Computed values

## rutile VO2 (P42/mnm, No. 136)
r2SCAN+U results
altermagnetic (AM) stabilisation energy ΔE = min(E_non-AM) − min(E_AM): -25.7 meV per magnetic atom

## MgMn2CSb (P4/mmm)
DFT (r2SCAN) results
altermagnetic (AM) stabilisation energy ΔE = min(E_non-AM) − min(E_AM): -61.2 meV per magnetic atom